Crystal & Symmetry & System & Theory & Remark & Result \\
\hline
KBe2BO3F2 & R32 & started as C2 & rSCAN & doubtful: it includes the strain energy of another functional's geometry & E_f -3.09 eV per atom \\
ScBa2BiO6 & No. 123 & - & PET-OMat-S (machine-learned potential) & - & mean atomic volume 15.5 Å^3/atom \\